Simulation summary

## InBa₃Se₄Cl in I4/mcm
r2SCAN+rVV10 results
rigidity modulus: 22.4 GPa
Young's modulus: 56.2 GPa
Poisson ratio (ν): 0.26
density: 5.30 g/cm³
bulk modulus (K): 38.4 GPa
universal anisotropy: 0.18

## Sr5Au2 in C2/c
DFT-r2SCAN results
remark: elastically unstable
elastic constant C46: -2.2 GPa

## Rb₄HI₂Cl in P2/m
r2SCAN+rVV10 results
ΔHf: -1.46 eV per atom

## AgGe2O2(AsO4) in C2/c
DFT-r2SCAN results
effective hole mass along a direction tilted 14° from the normal to the a–b plane: 1.6 mₑ
effective mass of holes at 14° to the a-axis: 4.5 mₑ
hole mass along the b-axis: 6.3 mₑ

## V₃OF₅ in C2/m
r2SCAN+U results
average Bader volume of V: 9.6 Å^3
average Bader volume of O: 14.2 Å^3
average Bader volume of F: 12.8 Å^3

## HoMnGe (holmium manganese germanide) in Pnma
DFT-r2SCAN results
maximum sphere-projected spin moment ms without 4f moments: 3.76 μB
energy by which the best altermagnetic configuration is favored over the best non-altermagnetic one: -20 meV per magnetic atom

## Na₂BeSe₂ (sodium beryllium selenide) in Ibam
DFT-r2SCAN results
valence-band separation Ev1 − Ev2: 0.16 eV

## intermetallic ScCuAu in I4mm
DFT-r2SCAN results
scandium 3d occupation number per atom: 2.0
Sc 3d-band center vs. EF (occupied states): -2.41 eV
copper 3d occupation number per atom: 9.7
Cu 3d-band center vs. EF (occupied states): -2.97 eV
gold 5d occupation number per atom: 9.6
Au 5d-band center vs. EF (occupied states): -5.25 eV

## Ga2S3 in Imm2
DFT-r2SCAN results
valence-band separation Ev1 − Ev2: 1.18 eV

## PdNi₃TiZrHfAs₄ in Pm
DFT-r2SCAN results
principal EFG component Vzz at the Hf site: 13.4 ×10²¹ V/m²
asymmetry parameter η of the Hf EFG tensor: 0.93
modulus of the hafnium nuclear quadrupole coupling e²Qq/h: 1092 MHz
highest nuclear quadrupole resonance frequency of hafnium: 212 MHz
principal EFG component Vzz at the Zr site: -3.40 ×10²¹ V/m²
asymmetry parameter η of the Zr EFG tensor: 0.28

## V₄C₂SbAs in P-6m2, antimony-121 Mössbauer spectra
DFT-r2SCAN results
Sb isomer shift relative to InSb: -0.13 mm/s
e²qQ for Sb: 11.24 mm/s
principal EFG component Vzz at the Sb site: -25.6 ×10²¹ V/m²
asymmetry parameter η of the Sb EFG tensor: 0.00

## K₂PaBr₆ (potassium protactinium bromide) in P2₁/c
r2SCAN+rVV10 shifted to the HSE06 gap results
E_onset (direct absorption, α = 1/μm): 4.57 eV
calculated onset energy in excess of the band gap Eg: 1.22 eV
E_onset (direct absorption, α = 10/μm): 5.96 eV
direct-transition absorption coefficient α(589 nm): 0.00 per μm
ideal PCE at 0.5 μm absorber thickness (direct transitions only): 0.1 %

## BaNiGe (barium nickel germanide) in P2₁3
DFT-r2SCAN results
ΔHf: -0.55 eV per atom

## TlBa₂PuF₈ (thallium barium plutonium fluoride) in I-4m2
r2SCAN+U results
local magnetic moment on Pu: 4.49 μB

## RbAg2Pb2F7 in Immm
DFT-r2SCAN results
E above hull: 49 meV/atom
E_coh per atom: 3.63 eV per atom
density: 6.57 g/cm³
formation energy per atom including spin-orbit coupling: -2.052 eV per atom

## MgNiAl₄O₈ (magnesium nickel aluminum oxide) in R3m
DFT-HSE06 results
maximum absolute site-projected moment within Ni spheres: 1.68 μB

## SrRhF5 in P21/c
DFT-r2SCAN results
atomic volume: 13.5 Å³/atom

## intermetallic BaPdCuSn₂ in I-4m2
DFT-r2SCAN results
D(EF) with spin-orbit interaction: 0.52 per eV per atom

## Y2Ir5B2 in R-3m
DFT-r2SCAN results
ρλ figure of merit along the worst transport axis: 41.7 ×10⁻¹⁶ Ω m²

## ordered NaAlSe₀.₅S₁.₅ in C2
DFT-r2SCAN results
conduction-band effective mass: 0.30 mₑ

## Bi₂FeGaO₆ (bismuth iron gallium oxide) in P2₁/c
r2SCAN+U results
principal EFG component Vzz at the Bi site: -14.3 ×10²¹ V/m²
asymmetry parameter η of the Bi EFG tensor: 0.01
modulus of the bismuth nuclear quadrupole coupling e²Qq/h: 146 MHz
highest nuclear quadrupole resonance frequency of bismuth: 24.3 MHz
principal EFG component Vzz at the Fe site: 0.54 ×10²¹ V/m²
asymmetry parameter η of the Fe EFG tensor: 0.44

## La₃In₄Ge (lanthanum indium germanide) in I4/mcm
DFT-r2SCAN results
calculated bandgap energy: 0.00 eV

## Ti₂VO₆H in P2₁/c
r2SCAN+U results
hole mass along the b-axis: 9.7 mₑ
effective mass of holes at 12° to the c-axis: 10 mₑ
mh at 12° to the (100) plane normal: 26 mₑ

## V4Cr2Si3C3 in C2/c
DFT-r2SCAN results
ωp: 2.58 eV
√⟨v_F²⟩: 2.25 ×10⁵ m/s
λ × ρ0: 18.0 ×10⁻¹⁶ Ω m²
minimum plasma frequency: 2.16 eV
largest principal plasma frequency: 2.77 eV
ρ × λ (best axis): 16.0 ×10⁻¹⁶ Ω m²